First-principles data

Task: estimate the diffusion Monte Carlo on cohesion (with LDA's fixed nodes) result for NaTeF5 in Pbcm.
Answer: E_coh (DMC) 3.53 eV/atom

As measured, Se (P3121) has a cohesive energy of 227.2 kJ/mol (sublimation enthalpy to atoms).
Task: estimate the diffusion Monte Carlo on cohesion (with LDA's fixed nodes) result for t-elemental selenium.
Answer: E_coh (DMC) 2.43 eV/atom

Q: What does diffusion Monte Carlo on cohesion (with LDA's fixed nodes) give for monoclinic Na3Mg2SbS6 in C2/m?
A: The E_coh (DMC) is 3.45 eV/atom.

Task: estimate the diffusion Monte Carlo on cohesion (with LDA's fixed nodes) result for monoclinic BaBeSiO4 in Cm.
Answer: E_coh (DMC) 6.233 eV/atom

As measured, As2S3 (phase not stated) has a cohesive energy of 3.32 eV per atom (heats of formation).
Task: estimate the diffusion Monte Carlo on cohesion (with LDA's fixed nodes) result for orpiment (As2S3) in P21/c.
Answer: E_coh (DMC) 3.11 eV/atom

Q: What does diffusion Monte Carlo on cohesion (with LDA's fixed nodes) give for rhombohedral SrAl2As2O7 in R-3?
A: The E_coh (DMC) is 5.44 eV/atom.

Q: What does diffusion Monte Carlo on cohesion (with LDA's fixed nodes) give for elpasolite Rb2KScF6?
A: The E_coh (DMC) is 4.70 eV/atom.

Q: What does diffusion Monte Carlo on cohesion (with LDA's fixed nodes) give for orthorhombic BaAl2Te2Se2 in Cccm?
A: The E_coh (DMC) is 4.05 eV/atom.

As measured, BaF2 (Fm-3m) has a cohesive energy of 366.7 kcal/mol.
Task: estimate the diffusion Monte Carlo on cohesion (with LDA's fixed nodes) result for cubic barium difluoride.
Answer: E_coh (DMC) 5.41 eV/atom

As measured, MgTe (phase not stated) has a cohesive energy of 2.86 eV per atom (heats of formation).
Task: estimate the diffusion Monte Carlo on cohesion (with LDA's fixed nodes) result for MgTe in Fm-3m.
Answer: E_coh (DMC) 3.00 eV/atom

Q: What does diffusion Monte Carlo on cohesion (with LDA's fixed nodes) give for orthorhombic NaSi2N3 in Cmc21?
A: The E_coh (DMC) is 5.395 eV/atom.

Task: estimate the diffusion Monte Carlo on cohesion (with LDA's fixed nodes) result for γ-phosphorus(V) nitride in Imm2.
Answer: E_coh (DMC) 4.57 eV/atom

Q: What does diffusion Monte Carlo on cohesion (with LDA's fixed nodes) give for tetragonal MgBeSi2As4 in I-4?
A: The E_coh (DMC) is 3.54 eV/atom.

Q: What does diffusion Monte Carlo on cohesion (with LDA's fixed nodes) give for trigonal SrMg2Sb2 in P-3m1?
A: The E_coh (DMC) is 2.91 eV/atom.

Experiment gives BaTe (Fm-3m) a cohesive energy of 707 kJ/mol (heats of formation).
Q: What does diffusion Monte Carlo on cohesion (with LDA's fixed nodes) give for rock-salt barium monotelluride in Fm-3m?
A: The E_coh (DMC) is 4.28 eV/atom.

Task: estimate the diffusion Monte Carlo on cohesion (with LDA's fixed nodes) result for trigonal SrCa2O3 in P-3m1.
Answer: E_coh (DMC) 5.38 eV/atom